Within PBEsol, V(N)^{0} (3-fold site) in NaHCN2 [Pbcm] (40-atom cell) (remark: doubtful: the cell isn't fully relaxed) is found to have a cell spin magnetic moment of 1 μ_B and a maximum spin magnetic moment on a single atom of 0.176 μ_B. Within PBEsol, V(In)^{0} (site 6 of 8) in In8As3Sb5 [R3m] (48-atom cell) (remark: doubtful) is found to have a cell spin magnetic moment of 0.399 μ_B and a maximum spin magnetic moment on a single atom of 0.037 μ_B.